Hf2SSe3 (Pm) was studied in DFT-LDA, where its electron effective mass m* equals 0.44 m_0.

Within PBE+D3(BJ), InAl3B2N6 (P1) is found to have an electron effective mass m* of 0.44 m_0.

Within DFT (PBE), SnPb2S2Se (Cm) (remark: doubtful) is found to have an electron effective mass m* of 0.25 m_0.

Within DFT (PBE), cubic double perovskite TaScSr2O6 is found to have an electron effective mass m* of 0.57 m_0.

BaSrZr2O6 (I4mm) was studied in DFT (PBE), where its electron effective mass m* equals 0.61 m_0.

A sheet of W2SeTe3 (C2/m) (1-layer) was studied in rev-vdW-DF2, where its electron effective mass m* equals 0.40 m_0.

Within DFT-LDA, TiBr4 (C2/c) is found to have an electron effective mass m* of 2.73 m_0.

Within optB88-vdW, Ge8SSe5Te2 (Pm) is found to have an electron effective mass m* of 0.28 m_0.

AlInGa2O6 (R3) was studied in DFT (PBEsol), where its electron effective mass m* equals 0.25 m_0.

bulk Janus 3R-MoSSe was studied in DFT-LDA, where its electron effective mass m* equals 0.59 m_0.

HgCd2Mg2SSe4 (Pm) was studied in DFT (PBEsol), where its electron effective mass m* equals 0.08 m_0.

InScN2 (R-3m) was studied in DFT (PBEsol), where its electron effective mass m* equals 0.71 m_0.

Y3LuO6 (R3) was studied in DFT (PBEsol), where its electron effective mass m* equals 0.47 m_0.

SnGe2N4 (P21/m) was studied in r2SCAN meta-GGA, where its electron effective mass m* equals 0.20 m_0.

Within DFT (PBEsol), ZrTi2Si3O12 (P1) (remark: doubtful) is found to have an electron effective mass m* of 7.21 m_0.

Within DFT (PBEsol), SnZr2SrBa2O9 (Cmmm) is found to have an electron effective mass m* of 0.72 m_0.

AlInN2 (Pmc2_1) was studied in DFT-LDA, where its electron effective mass m* equals 0.19 m_0.

Bi2InSbS2Te4 (Pm) was studied in PBE+D3(BJ) (remark: doubtful), where its electron effective mass m* equals 0.13 m_0.

MgGeO3 (C2/m) was studied in DFT (PBEsol), where its electron effective mass m* equals 0.34 m_0.

Within DFT (PBE), InScO3 (R32) is found to have an electron effective mass m* of 0.35 m_0.

Ag4Li4SO3 (Imm2) was studied in revPBE+D3(BJ), where its electron effective mass m* equals 0.50 m_0.

Within GLLB-SC, ZnSiN2 (R3m) is found to have an electron effective mass m* of 0.26 m_0.

TiGeSi2O8 (C2) was studied in AM05 (remark: doubtful), where its electron effective mass m* equals 5.82 m_0.

PtRbCsI6 (F-43m) was studied in r2SCAN meta-GGA, where its electron effective mass m* equals 0.38 m_0.